the reaction CH* + O* → OH* + C* on Rh(211)
functional: r2SCAN+rVV10//rev-vdW-DF2
remark: the same calculation in rev-vdW-DF2 missed its lab check; the slab's lower magnetic state isn't used
Ea relative to separately adsorbed reactants: 1.02 eV